Computed values

At the r2SCAN with semicore states level, an O atom (bonded to 3 In and 1 Zn at 1.88 to 2.33 Å) in a-InGaZnO4 model prepared by cooling at 270 K/ps (non-defective cell, melt-quench realization 6) (remark: such values missed their lab check; a learned potential made the glass) shows a ¹⁷O quadrupolar coupling constant C_Q of 2.39 MHz.
According to ωB97M-V//ωB97X-D3(BJ), the gas-phase ligand exchange WF6 + AlH(CH3)2 → WHF5 + Al(CH3)2F (remark: not checked against measurements) has an enthalpy of reaction at 298 K of -26.3 kJ mol⁻¹, a molar Gibbs energy change on reaction at 100 °C and a pressure of 1 bar of -40.9 kJ mol⁻¹, a molar Gibbs energy change on reaction at 200 °C and a pressure of 1 bar of -44.3 kJ mol⁻¹, a molar Gibbs energy change on reaction at 300 °C and a pressure of 1 bar of -47.5 kJ mol⁻¹ and a molar Gibbs energy change on reaction at 400 °C and a pressure of 1 bar of -50.6 kJ mol⁻¹.